* InPdV2Nb2 (Cmm2), m/n superlattice, m = 2, n = 2: r2SCAN mean distance from V to its 14 nearest neighbours 2.908 Å